W2TiMoTe8 (Pmm2), neutral W vacancy (site 1 of 2), 24-atom cell by HSEsol => electronic DOS in a window of about ±0.4 eV centered on the Fermi energy 0.436 states/eV per atom